| formula | symmetry | method | net moment [μB per atom] |
|---|---|---|---|
| Al4Mn | Im-3m | LDA | 0.00 |